Computed values

Ti2W2Co3PtSi8 (space group C2/m) | EV93 | density of states within about 0.4 eV of the Fermi energy: 0.577 states/eV per atom
(11-20) hexagonal LaPdP surface (space group P63/mmc), 8.5 Å film | HISS | electron affinity (EA): 2.83 eV
TaNi4Cu (space group F-43m), neutral C interstitial, 24-atom cell | DFT-HSE06 | density of states within about 0.4 eV of the Fermi energy: 0.444 states/eV per atom
(100) orthorhombic MoRh2 surface (space group Pnma), 4.7 Å film | DFT-HSE06 (remark: doubtful: it includes the strain energy of another functional's geometry) | γ_surf: 2.71 J/m²
(11-20) trigonal ordered Sc0.25In0.25Al0.5N surface (space group P3m1), 6.6 Å film | HSEsol | theoretical minimum direct band gap: 2.641 eV
NbWSi3C5 (space group P3m1), B substituting for C (site 4 of 5), 1 in 20 | rMS-RPBEl | density of states within about 0.4 eV of the Fermi energy: 0.285 states/eV per atom
triclinic K2H2SSe (space group P-1) | DFT-HSE06 | theoretical band-gap energy: 4.08 eV
monoclinic Li2Ba2ZrS5 (space group C2/m), platinum incorporated on the lithium sublattice, 1 in 6 | DFT-HSE06 (remark: doubtful: it includes the strain energy of another functional's geometry) | substitutional energy: 2.92 eV
orthorhombic Ba2SiO4 (space group Pnma), Ga substituting for Si, 1 in 4 | DFT (LDA) | net μ_spin per cell: 0.983 μ_B | max. atomic spin moment m_s: 0.174 μ_B
rhombohedral Mg2Co3Ga (space group R-3m), neutral gallium-on-cobalt antisite defect, 24-atom cell | DFT-r2SCAN | density of states within about 0.4 eV of the Fermi energy: 0.433 states/eV per atom | near-E_F spin polarization: -19.10 % | net μ_spin per cell: 15.86 μ_B | max. atomic spin moment m_s: 1.703 μ_B
tetragonal Cs2GaH4F (space group P4/mmm) | PBEsol+D3 | V/N: 18.8 Å³ per atom
tetragonal SrCa2Pd2 (space group P4/mbm), neutral palladium vacancy, 30-atom cell | WC | density of states within about 0.4 eV of the Fermi energy: 0.485 states/eV per atom
SrAg3Al2 (space group Cmcm), neutral Ag vacancy (8-fold site), 24-atom cell | SCAN+rVV10 | density of states within about 0.4 eV of the Fermi energy: 0.380 states/eV per atom
WPt3Cu2 (space group P4/mmm) | EAM (force field) (remark: doubtful: it relaxed to a cell whose proportions differ from the given one's by over 8%) | V/N: 14.1 Å³ per atom
(110) monoclinic IrNi3B2 surface (space group C2/m), 10.1 Å film | DFT-r2SCAN | γ_surf: 2.49 J/m²
corundum-type Ti2O3 (space group R-3c), Si substituting for O, 1 in 24 | HISS | density of states within about 0.4 eV of the Fermi energy: 0.002 states/eV per atom
triclinic Ba4MnNi3As4N2 (space group P1) | DFT-PBEsol | V/N: 20.2 Å³ per atom
orthorhombic Co6Mg3Al2Si (space group Immm) | DFT-r2SCAN | mean bond length at the Al site for 8-fold coordination: 2.511 angstrom
trigonal ZrWMo2S8 (space group P3m1), neutral molybdenum vacancy (site 1 of 2), 36-atom cell | r2SCAN+rVV10 | average outward displacement of the defect's nearest neighbors: 0.049 angstrom | largest displacement of a host atom: 0.333 angstrom
trigonal ordered NbMoS1.5Se2.5 (space group P3m1) | r2SCAN+rVV10 | density of states within about 0.4 eV of the Fermi energy: 0.411 states/eV per atom
Na3Sr3Sb2Bi, (10-10)-oriented slab, about 14 Å thick (on the ordered crystal's own axes), with Ca for the outermost Sr | DFT-HSE06 | valence band maximum below the vacuum level: 3.45 eV
Ti5InBi2 (space group I4/mcm), (101) surface, 12.0 Å film | DFT-PBEsol | γ_surf: 1.34 J/m²
tetragonal CrOF3 (chromium oxide trifluoride) (space group P41), neutral oxygen vacancy, 40-atom cell | DFT-r2SCAN | net μ_spin per cell: 10 μ_B | max. atomic spin moment m_s: 2.388 μ_B
(0001) rhombohedral Co3Zn2Ge2 surface (space group R-3m), 12.9 Å film | TASK | density of states within about 0.2 eV of the Fermi energy: 0.546 states/eV per atom
RaPbTeO6 (space group P312) | DFT-HSE06 | theoretical minimum direct band gap: 3.354 eV
K2TlBr3 (space group Immm), (010) surface, 9.8 Å film | DFT-HSE06 | theoretical band-gap energy: 4.66 eV
orthorhombic As2S5 (arsenic pentasulfide) (space group Fdd2), tellurium incorporated on the sulfur sublattice (next to 2 As), 10% Te | DFT-HSE06 | length of lattice vector a: 11.37 angstrom | unit-cell parameter b: 23.51 angstrom | lattice parameter c: 7.101 angstrom | ⟨d⟩ from the doped site to its 2 NNs: 2.609 angstrom
orthorhombic K2Rb3AuO2Te (space group Pmm2) | MACE-MPA-0 (machine-learned potential) | incompressibility: 23 GPa
(001) orthorhombic KCuS surface (space group Pnma), 9.3 Å film | r2SCAN+D3(BJ)-ATM | theoretical band-gap energy: 1.50 eV
BaSr2Pd (space group Cmcm), (001) surface, 20.7 Å film | WC (remark: doubtful: it includes the strain energy of another functional's geometry) | γ_surf: 0.38 J/m²
elpasolite cesium sodium yttrium chloride | DFT-PBEsol | length of lattice vector a: 10.66 angstrom; vs expt.: a = 10.732 Å (elpasolite (cubic K2NaAlF6 type), powder X-ray diffraction)
BaCaIrZn6 (space group P3m1) | OFR2 | density of states within about 0.4 eV of the Fermi energy: 0.456 states/eV per atom